First-principles data

| compound | case | theory | remark | shortest Co-Co bond length in the cluster [Å] | shortest bond length to surface O [Å] | total Bader charge of the cluster [e] | μ_spin(cluster), Hirshfeld [μB] | adhesion energy relative to the free cluster frozen in its supported geometry (positive = bound) [eV] |
|---|---|---|---|---|---|---|---|---|
| a 5-atom Co cluster on bare IrO2(110) | lowest heaped or upright form | r2SCAN+rVV10 | the thin slab distorts | 2.27 | 1.88 | 2.49 | 11.0 | 12.33 |